Formula & System & Method & Remark & Result \\
\hline
non-crystalline Al$_{2}$O$_{3}$ with 7.2 surface OH groups per square nanometer & reaction C6H6N* + H2O → aniline + OH* at a full inhibitor layer of aniline (bound by aniline + OH* → C6H6N* + H2O; 4.5 per nm²), 1.11 nm² cell & r²SCAN+rVV10 & one patch of a glass that a learned potential made; the slab has a lower form & final-state (FS) bond length of the new O–Al bond 1.72 Å \\
amorphous-state AlOF & ligand transfer F* + Sn(acac)2 → acac* + SnF(acac), which hands acac to a top Al atom (originally bonded to 4 F and 2 O), 1.39 nm² cell & r²SCAN+rVV10 & one site of one small amorphous model; the product has a lower form; the starting site has a lower form & d_O-Al (new bond, product) 1.81 Å \\